Simulation summary

* a free-standing (010) film of 6 cation layers cut from polar orthorhombic (Pca21) ZrO2, polar axis c, with 2 × (O replaced by 2 F) on each face per 27 Å² cell: r2SCAN+rVV10 (remark: not checked against measurements; it may have no barrier to the lower form; only metastable) projection of the mid-slab polar displacement onto its bulk direction, normalized by the bulk magnitude 88 %, magnitude of the in-plane cation–anion polar displacement at the film center 0.254 Å, magnitude of the out-of-plane cation–anion polar displacement at the film center 0.005 Å